Calculated properties

Formula & Space group & Method & Result \\
\hline
V6CoGe & Pm-3 & DFT-r2SCAN & elastic constant (C11) 344 GPa; elastic constant (C12) 123 GPa; elastic constant (C44) 87.2 GPa \\
La2CuInS5 & Pnma & DFT-r2SCAN & electron density of states mass 1.4 m_e; effective density of conduction states at 300 K 3.9e+19 per cm³; distance to the next conduction band 0.00 eV; hole mass 2.2 m_e; hole density of states mass 2.4 m_e; effective density of valence states at 300 K 9.4e+19 per cm³ \\
Cs2NaInP2 & Ibam & r2SCAN+rVV10 & electrons per atom (filled shells, Cs 5p) 5.9; band centre from the valence band top (filled shells, Cs 5p) -9.48 eV; electrons per atom (filled shells, In 5s) 1.0; band centre from the valence band top (filled shells, In 5s) -5.49 eV; electrons per atom (filled shells, In 5p) 1.8; electrons per atom (filled shells, P 3p) 4.4 \\
SrAu2SnS4 & I222 & r2SCAN+rVV10 & volume 24.9 Å³ per atom \\
UTiBr6 & C2/m & r2SCAN+U+rVV10 & electron mass (along [101]) 0.79 m_e; electron mass (along b) 46 m_e \\
La5Ga4Al & P4/mmm & DFT-r2SCAN & daylight through a 10 nm film 17 %; width of hyperbolic range 0.00 eV; mean interband ε2 from 800 to 2500 nm 38 \\
Yb3Pd2Ga9 & Immm & DFT-r2SCAN & states at the Fermi level per eV per atom of its element (Yb 5d) 0.29; states at the Fermi level per eV per atom of its element (Yb 4f) 1.59; states at the Fermi level per eV per atom of its element (Pd 4d) 0.18; states at the Fermi level per eV per atom of its element (Ga 4s) 0.020; states at the Fermi level per eV per atom of its element (Ga 4p) 0.17 \\
Tl2MoOF5 & I4mm & r2SCAN+U+rVV10 & mean Bader charge (Tl) 0.90 e; mean Bader charge (Mo) 2.77 e; mean Bader charge (O) -0.92 e; mean Bader charge (F) -0.73 e \\
KCa2BiCl8 & P2/m & r2SCAN+rVV10 & volume 29.2 Å³ per atom \\
Ba7In4 & P-6m2 & DFT-r2SCAN & bulk modulus 19 GPa \\
KPbBiCl6 & P-31c & r2SCAN+rVV10 & electron mass (in the ab plane) 0.68 m_e; electron mass (along c) 2.0 m_e \\
MgZnMn2O6 & R3 & r2SCAN+U & Curie temperature 38 K; mean field temperature 58 K; Curie Weiss temperature 58 K; magnon bandwidth 16 meV; spin wave stiffness 19 meV Å²; exchange stiffness 0.47 pJ/m \\